Calculated properties

SnAu(110) [Pm-3m], 7.4 Å thick film; PBEsol+D3(BJ); calculated energy band gap 0.00 eV [experiment: bulk SnAu (B8_1, P63/mmc): band gap = 0 eV (a metal, no gap)]
GeO [Pmn2_1], freestanding sheet, 2 layers thick; HSE06; calculated energy band gap 2.73 eV
PtB(11-20) [P-3m1], 6.1 Å thick film; HSE06; calculated energy band gap 0.00 eV
Sc2CoGa [Fm-3m]; PBEsol+SOC (remark: not the ground state); calculated energy band gap 0.00 eV
CsUO3Br [P2_1/m]; PBEsol; calculated energy band gap 1.83 eV
ordered Mg0.5Zn0.5O(100) [Pna2_1], 11.3 Å thick film; HSE06; calculated energy band gap 3.59 eV [experiment: Mg0.5Zn0.5O (alloy): band gap = 4.5 eV (film)]
Ca2Pd2Cu(100) [Fdd2], 4.8 Å thick film; HSE06; calculated energy band gap 0.00 eV
AsSBr [P2_1/m], freestanding sheet, 1-layer slab; HISS; calculated energy band gap 2.49 eV [experiment: bulk AsSBr (phase not stated): band gap = 2.5 eV (thermal gap from conductivity, conductivity versus temperature)]
BaAg3In [I4mm]; HSE06; calculated energy band gap 0.00 eV
YbAl3, slab cut parallel to the (311) plane, around 8 Å in thickness; HSE06; calculated energy band gap 0.00 eV
MgBiS2Br(100) [C2/m], 18.9 Å thick film; HISS; calculated energy band gap 2.33 eV
BaHOCl [Pnma], (010) surface, 11.9 Å film; HSE06; calculated energy band gap 5.62 eV
InAl2As3(100) [Cmc2_1], 12.3 Å thick film; HSE06; calculated energy band gap 2.11 eV
AsSe2 [C2], freestanding sheet, 2 layers thick; r2SCAN+D3(BJ); calculated energy band gap 1.65 eV
K2RuCl4Br2(101) [I4/mmm], 11.4 Å thick film; LDA; calculated energy band gap 0.00 eV
Ra2SrPo3 [P-3m1], (10-10) surface, 17.4 Å film; HSE06; calculated energy band gap 1.34 eV
Mg3Cd2BeS3Te3 [Cm]; WC; calculated energy band gap 1.38 eV
CsVCl6(110) [F-43m], 17.7 Å thick film; HSE06; calculated energy band gap 2.05 eV
RhPoBr [C2/m], freestanding sheet, 3 layers thick; r2SCAN+rVV10; calculated energy band gap 0.90 eV
BaCo2F6(11-20) [P-31m], 10.6 Å thick film; r2SCAN; calculated energy band gap 1.77 eV
MnCoO4(110) [Imma], 8.0 Å thick film; HISS; calculated energy band gap 2.34 eV
SrPtTeO6(11-20) [P312], 5.2 Å thick film; HISS; calculated energy band gap 2.46 eV
VAu(010) [P2_1/m], 4.1 Å thick film; HSEsol+SOC; calculated energy band gap 0.00 eV
Mg3La4Ge(110) [P4/mmm], 5.6 Å thick film; HSE12s; calculated energy band gap 0.00 eV